α-Al2O3 (space group R-3c), H_i–C_Al, charge +1, spin 1/2, about C1 symmetry, nucleus: Al with 6 O at 1.82 to 2.22 Å, 3.23 Å from the atom with the most spin by HSE06 (remark: this charge is never the stable one; the isotropic part lacks core polarization) → isotropic ²⁷Al hyperfine coupling a 12.4 MHz, axial ²⁷Al hyperfine coupling b (A∥ = a + 2b) 1.27 MHz
wurtzite AlN (space group P63mc), C_Al, charge -2, spin 1/2, about Cs symmetry, nucleus: Al with 4 N at 1.89 to 1.98 Å and 1 C at 2.13 Å, 2.13 Å from the atom with the most spin, mean of 2 alike by HSE06 (remark: this charge is never the stable one; the isotropic part lacks core polarization) → isotropic ²⁷Al hyperfine coupling a -11.7 MHz, axial ²⁷Al hyperfine coupling b (A∥ = a + 2b) 2.23 MHz